1. V4O9 (Pnma): r²SCAN+U unscreened Drude plasma energy 1.31 eV, minimum principal-axis bare plasma energy ħω_p,min 0.05 eV, lowest volume plasmon energy Ep 0.91 eV, width of the transparent region above the plasmon frequency 0.36 eV, solar absorptance at zero transmittance 79 %, daylight transmittance of a 10 nm film 79 %
2. YPt3P (I4mm): r2SCAN unscreened Drude plasma energy 3.95 eV, lowest volume plasmon energy Ep 15.66 eV, localized surface plasmon resonance quality factor −ε1/ε2 at 633 nm 0.31, solar absorptance at zero transmittance 45 %, daylight transmittance of a 10 nm film 32 %, spectral width of the indefinite-permittivity range 0.00 eV
3. Zr3Pd4 (R-3): r2SCAN unscreened Drude plasma energy 2.71 eV, minimum principal-axis bare plasma energy ħω_p,min 2.37 eV, lowest volume plasmon energy Ep 12.69 eV, localized surface plasmon resonance quality factor −ε1/ε2 at 633 nm 0.09, solar absorptance at zero transmittance 44 %, daylight transmittance of a 10 nm film 33 %
4. Ca2Al3Si4 (Cmc2_1): r2SCAN unscreened Drude plasma energy 3.85 eV, minimum principal-axis bare plasma energy ħω_p,min 2.52 eV, lowest volume plasmon energy Ep 15.11 eV, localized surface plasmon resonance quality factor −ε1/ε2 at 633 nm 0.17, solar absorptance at zero transmittance 34 %, daylight transmittance of a 10 nm film 13 %
5. B27 HfB: r2SCAN unscreened Drude plasma energy 4.85 eV, minimum principal-axis bare plasma energy ħω_p,min 3.87 eV, lowest volume plasmon energy Ep 20.90 eV, solar absorptance at zero transmittance 51 %, daylight transmittance of a 10 nm film 31 %, spectral width of the indefinite-permittivity range 0.00 eV
6. MgZrRh (Pnma): r2SCAN unscreened Drude plasma energy 3.42 eV, minimum principal-axis bare plasma energy ħω_p,min 2.64 eV, lowest volume plasmon energy Ep 13.46 eV, solar absorptance at zero transmittance 40 %, daylight transmittance of a 10 nm film 23 %, spectral width of the indefinite-permittivity range 0.00 eV
7. LaPtSn (P-62m): r2SCAN unscreened Drude plasma energy 2.09 eV, minimum principal-axis bare plasma energy ħω_p,min 1.60 eV, lowest volume plasmon energy Ep 13.48 eV, localized surface plasmon resonance quality factor −ε1/ε2 at 633 nm 0.03, solar absorptance at zero transmittance 47 %, daylight transmittance of a 10 nm film 24 %
8. CoRuAlGe (F-43m): r2SCAN unscreened Drude plasma energy 4.09 eV, lowest volume plasmon energy Ep 20.50 eV, solar absorptance at zero transmittance 48 %, daylight transmittance of a 10 nm film 26 %, average interband ε₂ between 800 and 2500 nm 25
9. La4AuIn3 (P4/mmm): r2SCAN unscreened Drude plasma energy 3.54 eV, minimum principal-axis bare plasma energy ħω_p,min 3.45 eV, lowest volume plasmon energy Ep 11.54 eV, localized surface plasmon resonance quality factor −ε1/ε2 at 633 nm 0.22, solar absorptance at zero transmittance 40 %, daylight transmittance of a 10 nm film 24 %
10. Sc5Mg2Ir2In (P4/mbm): r2SCAN unscreened Drude plasma energy 2.98 eV, minimum principal-axis bare plasma energy ħω_p,min 2.64 eV, lowest volume plasmon energy Ep 12.85 eV, localized surface plasmon resonance quality factor −ε1/ε2 at 633 nm 0.03, solar absorptance at zero transmittance 43 %, daylight transmittance of a 10 nm film 31 %
11. monoclinic CoGe (C2/m): r2SCAN unscreened Drude plasma energy 4.43 eV, minimum principal-axis bare plasma energy ħω_p,min 2.45 eV, lowest volume plasmon energy Ep 19.92 eV, solar absorptance at zero transmittance 47 %, daylight transmittance of a 10 nm film 31 %, spectral width of the indefinite-permittivity range 0.00 eV
12. Zr6InBi2 (P-62m): r2SCAN unscreened Drude plasma energy 2.07 eV, minimum principal-axis bare plasma energy ħω_p,min 1.46 eV, lowest volume plasmon energy Ep 15.95 eV, localized surface plasmon resonance quality factor −ε1/ε2 at 633 nm 0.29, solar absorptance at zero transmittance 46 %, daylight transmittance of a 10 nm film 33 %
13. CaPdGa2 (Cmcm): r2SCAN unscreened Drude plasma energy 5.32 eV, minimum principal-axis bare plasma energy ħω_p,min 4.60 eV, lowest volume plasmon energy Ep 13.00 eV, localized surface plasmon resonance quality factor −ε1/ε2 at 633 nm 0.34, solar absorptance at zero transmittance 37 %, daylight transmittance of a 10 nm film 31 %
14. YAuBi2 (I4/mmm): r²SCAN+rVV10 unscreened Drude plasma energy 4.56 eV, minimum principal-axis bare plasma energy ħω_p,min 2.66 eV, lowest volume plasmon energy Ep 13.26 eV, localized surface plasmon resonance quality factor −ε1/ε2 at 633 nm 0.16, solar absorptance at zero transmittance 34 %, daylight transmittance of a 10 nm film 14 %
15. Mg12In3Sn (P4/mmm): r2SCAN unscreened Drude plasma energy 7.01 eV, minimum principal-axis bare plasma energy ħω_p,min 6.59 eV, lowest volume plasmon energy Ep 11.65 eV, localized surface plasmon resonance quality factor −ε1/ε2 at 633 nm 1.2, solar absorptance at zero transmittance 19 %, daylight transmittance of a 10 nm film 17 %
16. Ti6CO3N2 (C2/m): r2SCAN unscreened Drude plasma energy 5.90 eV, minimum principal-axis bare plasma energy ħω_p,min 2.85 eV, lowest volume plasmon energy Ep 12.61 eV, localized surface plasmon resonance quality factor −ε1/ε2 at 633 nm 0.35, solar absorptance at zero transmittance 32 %, daylight transmittance of a 10 nm film 29 %